First-principles data

When Ta2O5 (I4/mmm, #139) is calculated with r2SCAN, the formation energy per atom is -3.1 eV/atom. Experimentally, Ta2O5 (phase not stated) has a formation enthalpy of -2040 kJ/mol (298 K).

We ran r²SCAN+U on a neutral O-site vacancy in Mn6Sr5KO18 (P63/mcm, #193) (oxygen chemical potential at its upper limit) and found that its energy of formation is 0.3 eV.

We ran r²SCAN+rVV10 on Na3AlTe3 (Cmce) and found that its bulk modulus B is 21 GPa.

We ran r²SCAN+rVV10 on the (11-21) face of Al2Ga4SbAs5 (P3m1, #156) and found that its E_surf is 0.8 J/m².